Calculated properties

- Ag<sub>3</sub>Ni<sub>4</sub> (I4/mmm): EAM (force field) Hill shear modulus 35.20 GPa, modulus of elasticity (Hill average) 95.67 GPa, elastic modulus C<sub>11</sub> 157.9 GPa, elastic modulus C<sub>12</sub> 69.73 GPa, elastic modulus C<sub>13</sub> 107.6 GPa, elastic modulus C<sub>33</sub> 137.3 GPa
- Cr<sub>3</sub>Ti<sub>2</sub>Zr<sub>2</sub>N<sub>7</sub> (R3m): PET-OMat-S (machine-learned potential) Hill shear modulus 143.9 GPa, modulus of elasticity (Hill average) 355.2 GPa, elastic modulus C<sub>11</sub> 441.3 GPa, elastic modulus C<sub>12</sub> 141.0 GPa, elastic modulus C<sub>13</sub> 126.8 GPa, elastic modulus C<sub>33</sub> 348.8 GPa
- TaGaO<sub>4</sub> (P1): SevenNet-l3i5 (machine-learned potential) Hill shear modulus 65.86 GPa, modulus of elasticity (Hill average) 174.7 GPa, highest zone-center phonon frequency of the computed cell 825.3 cm^-1, energy per atom referenced to the P2/c atomic arrangement 32.01 meV atom⁻¹, Poisson's ratio (Voigt–Reuss–Hill average) 0.326, longitudinal sound speed in the polycrystalline material 5.714 km s⁻¹
- Mn2Co3Ga (Cmmm): PET-OMat-S (machine-learned potential) Hill shear modulus 89.40 GPa, modulus of elasticity (Hill average) 233.2 GPa, Poisson's ratio (Voigt–Reuss–Hill average) 0.304, longitudinal sound speed in the polycrystalline material 6.111 km s⁻¹, aggregate shear-wave velocity V<sub>S</sub> 3.241 km s⁻¹, Θ<sub>D</sub> (elastic) 476.5 K
- Ga<sub>5</sub>InN<sub>3</sub>As<sub>3</sub> (Pmm2): SevenNet-0 (machine-learned potential) Hill shear modulus 23.70 GPa, modulus of elasticity (Hill average) 62.61 GPa, Poisson's ratio (Voigt–Reuss–Hill average) 0.321, theoretical Vickers hardness (H<sub>v</sub>, empirical model) 3.578 GPa, longitudinal sound speed in the polycrystalline material 4.040 km s⁻¹, aggregate shear-wave velocity V<sub>S</sub> 2.074 km s⁻¹
- full-Heusler TiFe2Ge (Fm-3m): DFT (r2SCAN) Hill shear modulus 148.4 GPa, modulus of elasticity (Hill average) 367.4 GPa, elastic modulus C<sub>11</sub> 428.1 GPa, elastic modulus C<sub>12</sub> 136.0 GPa, elastic modulus C<sub>44</sub> 150.1 GPa
- Li2GeO3 (Imm2): MACE-MPA-0 (machine-learned potential) Hill shear modulus 39.12 GPa, modulus of elasticity (Hill average) 99.77 GPa, Poisson's ratio (Voigt–Reuss–Hill average) 0.275, longitudinal sound speed in the polycrystalline material 6.141 km s⁻¹, aggregate shear-wave velocity V<sub>S</sub> 3.420 km s⁻¹, Θ<sub>D</sub> (elastic) 507.8 K
- LuOF (R-3m): DFT (r2SCAN) Hill shear modulus 72.35 GPa, modulus of elasticity (Hill average) 188.6 GPa, elastic modulus C<sub>11</sub> 263.0 GPa, elastic modulus C<sub>12</sub> 116.5 GPa, elastic modulus C<sub>13</sub> 114.7 GPa